Relaxed structures from a DFT study of an ordered monolayer of the sulfonic acid C10H5F17O3S (R-SO3H → RSO3* + H*, R = 1H,1H,2H,2H-perfluorodecyl, H* on a surface anion) on bare α-Al2O3(1-102)

They can include metastable forms, forms that only their symmetry keeps from distorting, and reference structures, such as a clean host or a free molecule. Many lattices were held, and may come from another functional. Learned potentials proposed many of the starting structures, and made any amorphous part.

A slab (48 Al, 30 C, 51 F, 15 H, 81 O and 3 S atoms), relaxed in rev-vdW-DF2 with the first 40 atoms held:
228
Lattice="10.7983 0 0 4.8583 9.0178 0 0 0 42" pbc="T T F"
O 1.942 0.214 1
O 6.597 0.615 1
O 8.556 2.468 1
O 2.412 2.869 1
O 4.371 4.723 1
O 9.026 5.123 1
O 10.985 6.977 1
O 4.842 7.378 1
Al 8.32 0.701 1.405
Al 1.066 1.7 1.405
Al 4.136 2.955 1.405
Al 7.68 3.955 1.405
Al 10.749 5.21 1.405
Al 3.495 6.209 1.405
Al 6.565 7.464 1.405
Al 10.109 8.464 1.405
O 10.227 0.906 1.92
O 4.373 1.151 1.92
O 6.042 3.16 1.92
O 10.987 3.405 1.92
O 12.656 5.415 1.92
O 6.802 5.66 1.92
O 8.472 7.669 1.92
O 13.416 7.914 1.92
Al 2.884 0.315 2.686
Al 6.163 1.457 2.686
Al 9.498 2.569 2.686
Al 12.777 3.712 2.686
Al 5.314 4.824 2.686
Al 8.592 5.966 2.686
Al 11.927 7.078 2.686
Al 15.206 8.221 2.686
O 7.975 1.323 3.135
O 1.775 1.754 3.135
O 3.79 3.577 3.135
O 8.389 4.008 3.135
O 10.404 5.831 3.135
O 4.204 6.263 3.135
O 6.22 8.086 3.135
O 10.818 8.517 3.135
O 5.488 1.716 4.426
O 10.091 2.15 4.432
O 12.103 3.973 4.436
O 5.903 4.409 4.425
O 7.916 6.23 4.429
O 12.519 6.659 4.433
O 14.534 8.483 4.431
O 8.33 8.917 4.425
Al 8.595 0.921 4.818
Al 11.903 2.054 4.819
Al 4.415 3.181 4.813
Al 7.714 4.306 4.819
Al 11.022 5.439 4.823
Al 14.333 6.566 4.822
Al 6.839 7.691 4.816
Al 10.142 8.812 4.814
O 7.095 0.09 5.542
O 1.232 0.35 5.544
O 2.915 2.35 5.545
O 7.842 2.593 5.528
O 9.523 4.6 5.533
O 3.667 4.854 5.542
O 5.345 6.862 5.548
O 10.274 7.108 5.535
Al 6.363 1.751 6.244
Al 9.647 2.891 6.241
Al 12.962 4.023 6.25
Al 8.78 6.272 6.245
Al 3.026 0.644 6.25
Al 5.464 5.162 6.252
Al 12.087 7.399 6.263
Al 15.394 8.533 6.269
O 4.838 0.545 6.611
O 9.44 0.969 6.626
O 11.469 2.786 6.636
O 5.293 3.221 6.594
O 7.271 5.053 6.622
O 11.877 5.478 6.63
O 13.907 7.294 6.628
O 7.703 7.743 6.608
O 8.945 3.171 7.908
O 2.813 3.614 7.934
O 9.362 5.887 7.938
O 2.36 0.896 7.991
O 6.907 1.342 7.976
O 4.785 5.384 7.991
O 11.413 7.684 7.951
O 5.207 8.149 7.962
Al 5.446 0.102 8.306
Al 4.642 3.486 8.28
Al 7.019 8.003 8.317
Al 8.713 1.22 8.355
Al 12.037 2.324 8.368
Al 7.878 4.659 8.363
Al 11.151 5.787 8.363
Al 3.733 6.884 8.369
O 4.732 1.836 9.113
O 11.297 4.042 9.101
O 13.013 6.015 9.121
O 7.144 6.334 9.093
O 13.708 8.54 9.096
O 10.555 1.529 9.151
O 6.34 3.838 9.169
O 8.807 8.34 9.153
Al 9.677 3.198 9.644
Al 2.318 4.247 9.612
Al 3.181 1.042 9.787
Al 6.558 2.1 9.846
Al 5.621 5.539 9.834
Al 9 6.507 9.825
Al 12.244 7.619 9.843
Al 15.46 8.788 9.873
O 6.331 0.157 10.111
O 8.319 2.03 10.063
O 2.163 2.493 10.063
O 8.794 4.676 10.057
O 10.772 6.558 10.093
O 4.603 6.973 10.052
O 6.542 8.854 10.2
O 4.057 4.384 10.273
H 10.503 8.949 10.775
H 6.805 8.272 10.946
H 4.134 3.919 11.141
O 3.956 0.856 11.531
O 8.3 6.93 11.539
O 6.305 5.451 11.614
O 12.898 7.669 11.61
O 10.069 0.088 11.672
O 5.937 2.303 11.68
H 8.584 4.177 12.313
S 4.691 1.857 12.381
S 7.357 6.145 12.411
S 13.786 8.533 12.458
O 3.898 2.988 12.813
H 4.283 6.654 12.994
O 8.216 0.526 13.198
C 8.26 4.811 13.151
H 5.774 0.026 13.313
H 10.223 5.733 13.417
O 6.837 7.02 13.427
C 14.448 7.323 13.596
C 5.13 0.806 13.748
H 7.497 4.279 13.742
H 13.557 6.77 13.935
H 4.165 0.36 14.043
F 10.468 3.193 14.023
C 9.403 5.32 14.028
H 5.337 8.408 14.435
H 6.82 1.862 14.605
H 9.045 6.098 14.72
C 9.933 4.159 14.849
C 4.397 7.949 14.771
C 5.826 1.503 14.91
F 12.19 4.803 15.243
F 5.128 5.699 15.224
H 5.229 2.343 15.299
H 14.581 8.717 15.264
F 8.887 3.57 15.539
F 11.447 8.346 15.531
C 4.701 6.875 15.809
C 11.013 4.557 15.906
C 6.003 0.48 16.026
F 6.991 7.382 16.227
F 11.355 2.254 16.421
F 4.772 0.11 16.533
F 10.609 5.712 16.516
F 3.548 6.562 16.508
F 8.138 1.238 16.67
C 5.772 7.312 16.855
C 11.259 3.48 17.017
C 6.889 1.008 17.191
F 2.841 3.289 17.172
F 5.444 8.567 17.287
F 6.358 2.203 17.595
F 5.818 5.077 17.719
F 10.182 3.484 17.857
C 12.55 3.715 17.882
F 12.358 7.874 17.987
F 12.679 5.046 18.137
C 5.913 6.382 18.111
F 8.253 5.925 18.158
C 7.053 0.065 18.431
C 7.277 6.568 18.868
F 7.572 7.9 18.928
F 9.309 0.649 18.967
F 4.891 6.659 18.974
F 10.695 8.916 19.027
F 1.173 1.714 19.056
F 3.766 1.769 19.332
C 1.702 2.956 19.255
C 8.056 0.606 19.51
F 3.814 3.938 19.8
F 7.671 1.87 19.851
C 3.095 2.787 19.946
F 11.693 3.66 20.1
F 6.607 4.803 20.335
C 7.268 5.997 20.33
F 9.181 4.584 20.422
F 9.526 6.778 20.495
F 13.157 7.446 20.482
C 12.999 8.759 20.818
C 8.709 5.766 20.912
F 6.601 6.874 21.133
F 15.346 8.654 21.238
C 2.973 2.471 21.479
F 11.833 8.895 21.514
C 9.339 0.164 21.747
F 4.312 0.5 21.669
F 1.914 1.633 21.69
F 5.357 2.443 21.725
F 9.449 1.524 21.751
C 4.233 1.781 22.087
F 2.759 3.636 22.152
C 8.761 5.711 22.475
F 11.159 5.843 22.514
F 10.26 3.863 22.846
F 7.763 4.89 22.923
F 8.565 6.965 22.97
C 10.113 5.185 23.064
F 13.637 7.397 23.237
C 14.035 8.704 23.228
F 4.138 1.789 23.436
F 5.469 7.923 23.688
F 8.223 0.448 23.836
F 10.99 1.039 24.029
C 15.334 8.808 24.094
F 10.117 5.402 24.399
F 15.017 8.535 25.381

A slab (48 Al, 30 C, 51 F, 15 H, 81 O and 3 S atoms), relaxed in rev-vdW-DF2 with the first 40 atoms held:
228
Lattice="9.0429 6.7633 0 -8.3691 4.5089 0 0 0 42" pbc="T T F"
O -2.243 2.468 1
O 2.412 2.869 1
O -6.427 4.723 1
O 4.371 4.723 1
O -1.772 5.123 1
O 0.186 6.977 1
O 4.842 7.378 1
O 0.657 9.632 1
Al 1.066 1.7 1.405
Al -3.119 3.955 1.405
Al -0.049 5.21 1.405
Al 3.495 6.209 1.405
Al -4.233 7.464 1.405
Al 6.565 7.464 1.405
Al -0.689 8.464 1.405
Al 2.38 9.718 1.405
O -0.571 0.906 1.92
O -4.756 3.16 1.92
O 0.188 3.405 1.92
O 1.858 5.415 1.92
O -3.996 5.66 1.92
O 6.802 5.66 1.92
O -2.327 7.669 1.92
O 2.618 7.914 1.92
Al -1.3 2.569 2.686
Al 1.979 3.712 2.686
Al -5.485 4.824 2.686
Al 5.314 4.824 2.686
Al -2.206 5.966 2.686
Al 1.129 7.078 2.686
Al 4.408 8.221 2.686
Al 0.223 10.475 2.686
O 1.775 1.754 3.135
O 3.791 3.577 3.135
O -2.41 4.008 3.135
O -0.394 5.831 3.135
O 4.204 6.263 3.135
O 6.22 8.086 3.135
O 0.02 8.517 3.135
O 2.035 10.34 3.135
O -0.715 2.149 4.431
O 1.305 3.975 4.428
O -4.892 4.403 4.428
O -2.878 6.231 4.428
O 7.915 6.235 4.428
O 1.72 6.654 4.431
O 3.737 8.48 4.427
O -2.469 8.916 4.431
Al 1.102 2.055 4.814
Al -3.077 4.31 4.819
Al 0.221 5.426 4.819
Al 3.538 6.564 4.817
Al -3.956 7.691 4.821
Al 6.836 7.694 4.822
Al -0.657 8.815 4.817
Al 2.658 9.938 4.816
O 2.913 2.352 5.537
O -1.272 4.599 5.544
O -7.133 4.854 5.532
O 3.661 4.857 5.55
O 5.343 6.861 5.548
O -0.528 7.102 5.534
O 1.155 9.108 5.518
O -2.953 2.6 5.557
Al -5.331 5.151 6.242
Al 1.28 7.399 6.224
Al 0.408 10.787 6.228
Al -1.152 2.891 6.266
Al 2.173 4.018 6.259
Al 5.462 5.151 6.27
Al -2.016 6.28 6.26
Al 4.605 8.521 6.27
O -1.347 0.974 6.642
O 0.667 2.787 6.603
O -5.523 3.215 6.619
O -3.514 5.053 6.603
O 1.084 5.471 6.633
O 3.095 7.307 6.611
O -3.11 7.733 6.633
O -1.089 9.562 6.609
O -5.969 5.43 7.945
O 0.606 7.685 7.897
O 1.028 10.362 7.903
O -1.787 3.18 7.98
O 2.744 3.58 7.981
O 4.81 5.45 7.966
O -1.436 5.834 7.979
O 5.182 8.088 8.01
Al 1.288 2.357 8.29
Al -6.197 3.483 8.346
Al -2.89 4.639 8.3
Al 3.7 6.875 8.312
Al -0.493 9.13 8.324
Al -2.037 1.251 8.395
Al 4.561 3.49 8.381
Al 0.373 5.722 8.366
O -0.174 1.511 9.139
O -4.362 3.779 9.062
O 0.549 4.006 9.118
O 2.237 6.079 9.14
O 7.151 6.301 9.141
O -1.975 8.299 9.065
O 2.98 8.519 9.138
O -3.636 6.269 9.16
Al 1.329 7.734 9.635
Al 0.67 10.973 9.653
Al -0.976 3.127 9.839
Al 2.367 4.342 9.835
Al -5.156 5.353 9.795
Al 5.636 5.365 9.821
Al 4.828 8.847 9.829
Al -1.782 6.635 9.861
O -0.005 6.545 10.042
O -2.44 2.054 10.108
O -6.641 4.293 10.056
O 4.133 4.294 10.05
O 0.437 9.208 10.061
O 2.218 2.38 10.164
O -1.957 4.706 10.204
O 4.649 6.933 10.218
H 1.476 2.137 10.762
H -2.664 4.597 10.884
H 4.07 6.736 10.982
O -4.385 4.936 11.528
O -0.111 2.97 11.554
O 1.696 4.659 11.611
O 6.24 5.081 11.6
O -2.289 7.124 11.629
O 4.198 9.267 11.576
S -4.784 3.758 12.398
S 0.684 3.921 12.432
S -2.556 8.385 12.397
H 0.319 8.771 12.552
H -2.537 3.19 12.746
H 2.433 2.411 12.823
O 4.487 3.967 12.948
H 0.128 7.051 13.011
O -5.95 3.991 13.195
O -0.147 4.777 13.232
C 1.597 2.76 13.448
C -3.331 3.549 13.42
C 0.017 8.087 13.366
H 0.902 1.93 13.636
H -3.071 4.548 13.797
C -1.427 8.349 13.778
F 2.269 7.962 14.036
H 5.119 8.345 14.167
H -1.562 9.326 14.271
H -1.832 7.564 14.436
C 1.006 8.328 14.488
F -1.357 1.732 14.571
C -3.597 2.56 14.554
H 2.797 4.203 14.566
F -4.48 6.278 14.726
C 2.11 3.364 14.754
F 1.051 9.663 14.816
H -4.381 2.944 15.225
C -2.321 2.354 15.353
H 1.277 3.711 15.384
C 2.862 2.278 15.503
F 0.307 6.286 15.524
F -1.799 3.569 15.738
F -6.354 5.732 15.787
C 0.74 7.551 15.824
F 2.826 6.495 16.188
F 5.967 7.047 16.228
F -0.273 8.192 16.491
C -2.535 1.482 16.63
F 4.578 3.536 16.572
F -0.501 0.275 16.765
C 3.497 2.736 16.85
C 1.991 7.415 16.762
F 2.637 8.619 16.827
F -3.834 5.094 16.994
F -3.456 2.125 17.409
C -1.244 1.172 17.474
F 2.574 3.477 17.534
F -0.52 2.323 17.628
C -4.415 6.06 17.769
F 0.967 5.785 18.168
C 1.67 6.957 18.231
F -2.148 6.557 18.334
F -5.526 5.536 18.364
F 3.848 5.971 18.477
F 6.809 6.186 18.741
F 0.894 7.907 18.823
C -3.391 6.453 18.891
C 7.519 7.343 18.903
F 1.252 10.719 19.016
C 2.939 6.741 19.138
F -3.74 7.663 19.414
F 3.495 7.965 19.386
F -3.415 4.144 19.495
F -2.274 1.474 19.61
C -0.232 0.269 19.743
F 0.419 1.448 19.978
C -3.352 5.391 20.049
F -1.022 4.934 20.235
F 2.352 4.729 20.287
C 2.631 6.046 20.514
F -4.446 5.58 20.842
C -2.066 5.462 20.94
F 4.997 5.891 20.88
F -0.362 9.611 20.9
F 1.536 6.629 21.083
C 0.161 10.853 21.129
F -1.792 6.77 21.223
F 2.42 10.073 21.329
C 3.824 6.141 21.532
F 7.617 7.087 21.821
F -2.747 3.448 22.036
F 3.863 7.404 22.046
C 1.431 10.694 22.035
F 3.911 3.869 22.326
C -2.208 4.678 22.29
F -0.022 3.662 22.377
F -7.178 5.167 22.416
C 3.75 5.145 22.735
C -0.87 4.456 23.065
F -3.041 5.367 23.12
F 0.88 8.584 23.068
F -0.271 5.644 23.308
C 1.201 9.865 23.344
F 2.565 5.259 23.375
F 4.745 5.446 23.6
F 2.35 9.876 24.057
F 0.219 10.411 24.095
F -1.15 3.86 24.246

A slab (48 Al, 30 C, 51 F, 15 H, 81 O and 3 S atoms), relaxed in rev-vdW-DF2 with the first 40 atoms held:
228
Lattice="10.7983 0 0 4.8583 9.0178 0 0 0 42" pbc="T T F"
O 1.942 0.214 1
O 6.597 0.615 1
O 8.556 2.468 1
O 2.412 2.869 1
O 4.371 4.723 1
O 9.026 5.123 1
O 10.985 6.977 1
O 4.842 7.378 1
Al 8.32 0.701 1.405
Al 1.066 1.7 1.405
Al 4.136 2.955 1.405
Al 7.68 3.955 1.405
Al 10.749 5.21 1.405
Al 3.495 6.209 1.405
Al 6.565 7.464 1.405
Al 10.109 8.464 1.405
O 10.227 0.906 1.92
O 4.373 1.151 1.92
O 6.042 3.16 1.92
O 10.987 3.405 1.92
O 12.656 5.415 1.92
O 6.802 5.66 1.92
O 8.472 7.669 1.92
O 13.416 7.914 1.92
Al 2.884 0.315 2.686
Al 6.163 1.457 2.686
Al 9.498 2.569 2.686
Al 12.777 3.712 2.686
Al 5.314 4.824 2.686
Al 8.592 5.966 2.686
Al 11.927 7.078 2.686
Al 15.206 8.221 2.686
O 7.975 1.323 3.135
O 1.775 1.754 3.135
O 3.79 3.577 3.135
O 8.389 4.008 3.135
O 10.404 5.831 3.135
O 4.204 6.263 3.135
O 6.22 8.086 3.135
O 10.818 8.517 3.135
O 5.488 1.717 4.428
O 10.09 2.151 4.428
O 12.102 3.975 4.434
O 5.904 4.411 4.424
O 7.915 6.226 4.431
O 12.521 6.659 4.433
O 14.534 8.479 4.432
O 8.33 8.917 4.426
Al 8.599 0.925 4.815
Al 11.898 2.053 4.818
Al 4.414 3.183 4.814
Al 7.713 4.305 4.821
Al 11.015 5.435 4.821
Al 3.538 6.566 4.821
Al 6.843 7.692 4.816
Al 10.14 8.811 4.817
O 7.097 0.091 5.536
O 1.232 0.349 5.544
O 2.912 2.351 5.546
O 7.848 2.596 5.537
O 9.522 4.596 5.541
O 3.667 4.86 5.541
O 10.269 7.103 5.527
O 5.346 6.862 5.551
Al 6.357 1.752 6.243
Al 12.961 4.026 6.242
Al 12.085 7.395 6.238
Al 3.029 0.646 6.257
Al 9.642 2.901 6.264
Al 5.471 5.162 6.255
Al 8.774 6.266 6.253
Al 4.602 8.525 6.267
O 4.84 0.541 6.623
O 9.451 0.966 6.606
O 11.465 2.79 6.632
O 5.285 3.227 6.584
O 7.274 5.044 6.633
O 11.874 5.479 6.626
O 13.902 7.303 6.641
O 7.7 7.739 6.606
O 2.81 3.631 7.923
O 9.35 5.871 7.938
O 11.381 7.681 7.91
O 2.346 0.888 7.991
O 6.932 1.378 7.952
O 8.957 3.138 7.983
O 4.787 5.399 7.997
O 5.204 8.148 7.974
Al 8.743 1.248 8.294
Al 4.634 3.499 8.266
Al 11.12 5.76 8.347
Al 7.032 7.991 8.317
Al 5.424 0.107 8.357
Al 12.034 2.324 8.358
Al 7.898 4.636 8.396
Al 3.725 6.89 8.387
O 10.528 1.53 9.116
O 4.687 1.83 9.066
O 11.32 4.053 9.08
O 13.006 6.052 9.136
O 7.136 6.331 9.114
O 13.7 8.575 9.127
O 6.339 3.8 9.154
O 8.774 8.321 9.164
Al 2.316 4.26 9.604
Al 12.101 7.717 9.649
Al 3.181 1.028 9.8
Al 6.436 2.016 9.801
Al 9.806 3.246 9.832
Al 5.614 5.541 9.828
Al 15.484 8.799 9.845
Al 8.979 6.508 9.907
O 2.165 2.494 10.048
O 6.361 0.186 10.069
O 8.785 4.675 10.07
O 10.771 6.546 10.083
O 4.594 6.995 10.082
O 8.263 2.031 10.152
O 4.063 4.372 10.24
O 6.538 8.864 10.224
H 8.442 1.312 10.798
H 4.27 3.805 11.012
H 6.785 8.271 10.967
O 10.035 0.427 11.558
O 3.864 0.902 11.562
O 5.83 2.401 11.571
O 10.468 2.864 11.592
O 6.307 5.326 11.565
O 8.232 6.882 11.657
S 10.265 1.639 12.434
S 4.802 1.692 12.413
S 7.133 6.201 12.44
H 1.785 1.427 12.521
H 11.142 8.94 12.608
H 8.596 4.447 13.003
O 6.375 7.182 13.178
C 5.633 0.422 13.342
C 0.992 1.295 13.27
O 4.144 2.644 13.274
O 9.19 1.788 13.38
H 0.903 0.223 13.508
C 7.86 5.033 13.574
H 9.682 8.75 13.625
H 7.007 4.38 13.826
H 7.217 1.603 14.274
H 1.825 3.027 14.306
C 1.214 2.14 14.527
C 6.372 0.963 14.563
F 12.6 8.03 14.568
H 9.452 6.079 14.655
C 8.425 5.719 14.82
F 3.031 0.661 15.013
H 11.059 2.46 14.972
H 7.799 6.578 15.109
H 5.688 1.533 15.21
C 11.774 8.807 15.356
C 1.926 1.291 15.566
F 9.135 3.603 15.631
F 10.726 7.99 15.757
F 1.097 0.283 16.01
C 8.435 4.741 15.983
F 8.925 0.687 16.242
F 7.148 4.338 16.287
F 3.312 3.038 16.375
C 7.709 0.199 16.636
C 2.395 2.112 16.804
F 10.408 5.535 16.996
F 13.118 6.917 17.016
F 7.017 1.205 17.256
F 12.098 2.775 17.288
C 9.081 5.329 17.274
F 3.956 0.424 17.435
F 8.49 6.538 17.525
C 12.792 8.065 17.68
C 3.035 1.283 17.966
F 15.134 8.217 18.105
F 9.304 3.161 18.218
F 11.625 7.869 18.361
F 4.937 2.609 18.539
F 2.051 0.557 18.575
C 8.982 4.44 18.56
C 13.925 8.383 18.717
F 7.695 4.469 19.021
F 8.934 0.666 19.107
C 3.758 2.15 19.056
F 2.971 3.217 19.374
F 11.224 4.625 19.359
F 13.709 6.188 19.635
C 9.936 4.895 19.721
F 9.793 6.241 19.896
F 4.495 0.092 20.03
C 13.898 7.488 20.003
F 5.381 6.811 20.236
C 4.064 1.342 20.368
F 6.386 1.769 20.721
C 4.429 7.584 20.841
F 12.854 7.884 20.789
F 9.416 2.859 20.872
F 4.859 8.88 20.854
F 2.908 1.233 21.087
C 9.657 4.184 21.093
C 5.158 2.012 21.269
F 4.948 3.362 21.293
F 11.835 3.435 21.731
F 8.55 4.747 21.656
C 10.852 4.307 22.104
F 11.347 5.579 22.054
F 3.569 5.937 22.344
C 4.268 7.112 22.324
F 6.255 5.793 22.59
F 4.985 0.125 22.737
C 5.147 1.483 22.744
F 6.423 7.953 22.968
F 14.373 8.058 23.018
F 7.488 1.083 23.089
C 5.615 6.873 23.079
F 4.1 2.052 23.405
F 6.733 3.12 23.465
C 6.444 1.801 23.551
F 9.631 2.902 23.612
C 10.451 3.995 23.586
F 9.781 5.067 24.097
F 1.388 2.477 24.258
F 12.618 4.63 24.403
F 5.348 6.659 24.388
C 11.657 3.687 24.531
F 6.246 1.485 24.851
F 11.215 3.683 25.809

A slab (36 Al, 20 C, 34 F, 10 H, 60 O and 2 S atoms), relaxed in rev-vdW-DF2 with the first 30 atoms held:
162
Lattice="-5.94 9.0178 0 -6.6137 -2.2544 0 0 0 42" pbc="T T F"
O -4.201 0.615 1
O -2.243 2.468 1
O -8.386 2.869 1
O -6.427 4.723 1
O -10.612 6.977 1
O -5.957 7.378 1
Al -5.548 -0.554 1.405
Al -2.478 0.701 1.405
Al -6.662 2.955 1.405
Al -3.119 3.955 1.405
Al -10.847 5.209 1.405
Al -7.303 6.209 1.405
O -7.185 -1.349 1.92
O -6.425 1.151 1.92
O -4.756 3.16 1.92
O -8.941 5.415 1.92
O -3.996 5.66 1.92
O -8.181 7.914 1.92
Al -7.914 0.315 2.686
Al -4.635 1.457 2.686
Al -8.82 3.712 2.686
Al -5.485 4.824 2.686
Al -9.669 7.078 2.686
Al -6.391 8.221 2.686
O -4.839 -0.501 3.135
O -2.823 1.323 3.135
O -9.023 1.754 3.135
O -7.008 3.577 3.135
O -11.192 5.831 3.135
O -6.594 6.263 3.135
O -7.326 -0.108 4.428
O -5.31 1.725 4.427
O -9.495 3.978 4.43
O -4.892 4.406 4.434
O -9.084 6.658 4.431
O -7.063 8.48 4.426
Al -5.514 -0.203 4.812
Al -2.2 0.917 4.818
Al -6.394 3.184 4.821
Al -3.076 4.312 4.824
Al -10.573 5.435 4.821
Al -7.268 6.562 4.815
O -3.705 0.093 5.53
O -7.886 2.347 5.53
O -2.951 2.596 5.539
O -7.136 4.856 5.538
O -5.457 6.861 5.541
O -11.326 7.11 5.55
Al -7.771 0.641 6.246
Al -4.445 1.766 6.233
Al -5.32 5.148 6.247
Al -8.636 4.027 6.256
Al -9.528 7.404 6.255
Al -6.194 8.518 6.264
O -5.949 0.542 6.594
O -1.341 0.956 6.625
O -5.529 3.222 6.636
O -3.509 5.052 6.628
O -9.721 5.486 6.638
O -7.712 7.31 6.604
O -8.403 0.916 7.942
O -3.838 1.299 7.94
O -8.03 3.619 7.938
O -6.006 5.465 7.928
O -4.217 -1.323 7.962
O -5.633 8.082 7.997
Al -5.361 0.079 8.274
Al -7.141 6.895 8.302
Al -1.993 1.226 8.368
Al -9.444 2.4 8.373
Al -6.265 3.474 8.361
Al -10.397 5.751 8.394
O -6.816 -0.718 9.079
O -6.029 1.764 9.13
O -4.369 3.808 9.084
O -8.544 6.032 9.145
O -1.883 -0.503 9.189
O -10.262 4.038 9.155
Al -4.194 2.067 9.599
Al -5.206 5.416 9.609
Al -7.664 0.947 9.807
Al -5.97 8.841 9.832
Al -8.386 4.264 9.921
Al -9.368 7.62 9.868
O -10.825 6.559 10.046
O -2.486 2.025 10.05
O -8.59 2.448 10.098
O -6.577 4.302 10.066
O -4.394 0.208 10.206
O -6.074 6.932 10.229
H -5.109 0.111 10.877
H -6.467 6.718 11.124
O -6.882 0.538 11.499
O -0.465 0.328 11.624
O -8.901 4.874 11.694
O -8.886 7.356 11.715
H -2.601 3.651 12.089
H -2.794 1.089 12.251
S -7.14 -0.648 12.393
F -4.916 2.439 12.377
S -8.422 6.102 12.394
O -6.981 6.143 12.601
C -2.218 1.687 12.969
C -2.734 3.121 13.051
F -4.661 4.467 13.249
C -4.217 3.164 13.338
H -11.229 6.36 13.437
O -6.235 -0.609 13.509
H -8.831 1.443 13.829
H -2.186 1.184 13.944
H -10.813 4.689 13.927
C -9.136 6.088 14.021
C -10.626 5.755 14.127
F -6.932 2.585 14.271
H -8.916 7.098 14.401
H -8.513 5.37 14.576
F -4.404 1.269 14.785
C -4.6 2.624 14.755
C -6.045 2.912 15.258
F -0.802 -0.088 15.385
F -6.223 6.782 15.449
F -6.152 4.25 15.5
F -3.73 3.214 15.637
C -11.042 6.082 15.555
F -4.896 -1.603 15.822
C -5.898 8.008 15.951
F -6.868 0.881 16.24
F -10.248 5.356 16.437
F -8.545 3.193 16.506
C -6.43 2.128 16.578
F -8.423 7.478 17.065
F -5.325 2.011 17.368
C -7.555 2.853 17.391
C -6.142 7.986 17.506
F -1.998 0.516 17.767
F -7.036 3.987 17.946
C -7.636 8.209 17.909
F -2.417 3.329 17.998
F -5.743 6.771 17.988
F -12.015 6.711 18.095
C -8.189 1.998 18.544
F -4.268 -0.564 18.926
F -9.716 3.807 18.902
F -7.194 1.343 19.207
F -8.046 6.41 19.413
C -7.956 7.771 19.382
C -8.99 2.868 19.577
F -4.395 3.817 19.755
C -3.352 -0.627 19.934
F -6.932 8.163 20.196
F -3.093 0.642 20.364
F -8.106 3.495 20.403
C -3.37 4.321 20.478
F -10.424 6.406 20.63
F -6.086 -0.329 21.046
F -2.723 3.308 21.098
C -9.907 7.57 21.117
F -3.876 5.155 21.413
C -5.113 -0.726 21.897
F -8.916 7.282 22.013
F -4.65 0.35 22.568
F -5.643 -1.594 22.787
